Simulation summary

crystal & case & functional & remark & r(H–O) for the bond formed, product structure [Å] & r(O–Si) for the bond formed, product structure [Å] \\
\hline
methylated amorphous SiO2 (a model of SiOCH), with 2.8 Si-CH3 and 1.4 OH per nm² & reaction Si(nBu)(OH)3 → C4H11O3Si* + H* (by O-H scission, opening one of the surface's Si-O bonds; Si(nBu)(OH)3 = butyltrihydroxysilane), 1.45 nm² cell & r²SCAN+rVV10 & one patch of a glass that a learned potential made; the slab may have a lower form & 0.97 & 1.60 \\